Computed values

When Ru_ML/W(110) (pseudomorphic) is calculated with GGA-PBEsol (remark: the clean slab's structure differs between functionals; the added element's arrangement is assumed), the work function is 4.49 eV.